{"formula": "rhombohedral ordered Ga0.5In0.5S", "sg": "R-3m", "xc": "PBEsol", "volume [Å³/atom]": 20.2}
{"formula": "rhombohedral Ba2GeI6", "sg": "R-3m", "xc": "HSE06+D3(BJ)", "lowest optical phonon at the zone centre (negative if imaginary) [cm⁻¹]": -65.50}